Q: What does r2SCAN give for an O atom (bonded to 1 In and 2 Zn; 3.18 Å from the defect) at an O vacancy holding two H (charge 0; as two H on metals; the missing O was bonded to 2 In and 2 Zn; nearest metals Zn at 2.1 Å, In at 2.2 Å, Zn at 2.6 Å, In at 3.2 Å and Ga at 3.4 Å) in low-density amorphous structure of InGaZnO4 at 5.24 grams per cubic centimetre (remark: not checked against measurements; a learned potential made the glass; includes a lasting rearrangement of the glass; with the core hole its sign may differ)?
A: The initial-state O 1s binding-energy shift (relative to its element's mean in the defect-free film) is -0.64 eV and the initial-state O 1s binding-energy shift (relative to the same atom without the defect) is 0.11 eV.